Simulation summary

- gas-phase ion-pair dissociation e⁻ + WHF2 → WHF⁺ + F⁻ + e⁻: ωB97M-V//ωB97X-D3(BJ) (remark: not checked against measurements; a ground state's spin is unsure) thermochemical onset at 0 K 10.82 eV
- reaction FeF(CO)4(g) + e⁻ → FeF(CO)3⁻(g) + CO(g): B2GP-PLYP-D3(BJ)//ωB97X-D3(BJ) (remark: not checked against measurements; the double hybrid and the other functionals disagree) thermochemical onset at 0 K -0.55 eV
- gas-phase dissociative ionization e⁻ + ZrMe3 → ZrMe2⁺ + CH3 + 2 e⁻: CCSD(T)//ωB97X-D3(BJ) (remark: not checked against measurements) thermochemical onset at 0 K 9.39 eV
- gas-phase ion-pair dissociation e⁻ + RhOI → RhO⁺ + I⁻ + e⁻: r2SCAN-D4//ωB97X-D3(BJ) (remark: not checked against measurements) thermochemical onset at 0 K 8.35 eV
- gas-phase ion-pair dissociation e⁻ + TaCl2Br3 → TaClBr3⁺ + Cl⁻ + e⁻: ωB97M-V//ωB97X-D3(BJ) (remark: not checked against measurements) thermochemical onset at 0 K 6.95 eV
- the gas-phase dissociative ionization e⁻ + MoH2Cl3 → MoHCl3 + H⁺ + 2 e⁻: ωB97M-V//ωB97X-D3(BJ) (remark: not checked against measurements) thermochemical onset at 0 K 15.32 eV
- gas-phase dissociative ionization e⁻ + AsPhCl2 → AsPhCl + Cl⁺ + 2 e⁻: r2SCAN-D4//ωB97X-D3(BJ) (remark: not checked against measurements) thermochemical onset at 0 K 16.18 eV
- gas-phase dissociative ionization e⁻ + NbMe3 → NbMe2 + CH3⁺ + 2 e⁻: r2SCAN-D4//ωB97X-D3(BJ) (remark: not checked against measurements) thermochemical onset at 0 K 12.78 eV